Simulation summary

Task: estimate the r2SCAN result for In8MgSn2 [C2/m, no. 12].
Answer: 5s orbital population per In atom (occupied states) 1.3, occupied In 5s band centre relative to EF -4.98 eV, 5p orbital population per In atom (occupied states) 1.9, occupied In 5p band centre relative to EF -3.18 eV, 5s orbital population per Sn atom (occupied states) 1.5 and occupied Sn 5s band centre relative to EF -7.00 eV

Q: What does r2SCAN give for LaHO [P4/nmm]?
A: The unsigned quadrupole coupling constant (QCC) of H is 0.0046 MHz and the highest nuclear quadrupole resonance frequency of hydrogen is 0.0039 MHz.